Calculated properties

Formula; Symmetry; System; Method; Remark; Result
cubic CoSi2; #225; cleavage through a sheet of N on Si sites in the (111) plane, fluorite lattice, N sheet at 2.05 per nm² = 1 per 4 2D primitive cells, neutral cell, interplanar spacing at the cut 1.53 Å, Si termination on both cleaved faces; r²SCAN+rVV10 on r²SCAN geometries; "not checked against measurements; r2SCAN probably overstates the clean faces' magnetism"; "change in relaxed ideal work of fracture per N atom (energy at the new surface minus that in the bulk, negative if embrittling) -1.84 eV; relative change in relaxed work of separation with respect to the pure crystal -15.7 %; relaxed W_sep (total for the two surfaces) 3.24 J/m^2"
Si; Fd-3m; cleavage through a sheet of interstitial N in the (111) plane, 1.95 N per nm² or 1 per 4 primitive cells of the plane, neutral cell, cut between atomic planes 2.36 Å apart; DFT (r2SCAN); "not checked against measurements; may depend on the slab's thickness; less certain, as the guest may lift the face's reconstruction"; "change in relaxed ideal work of fracture per N atom (energy at the new surface minus that in the bulk, negative if embrittling) -2.19 eV; relative change in relaxed work of separation with respect to the pure crystal -22.6 %"